First-principles data

[DFT (r2SCAN)] NiCo2Al3 (space group P4/mmm): ΔHf = -0.57 eV/atom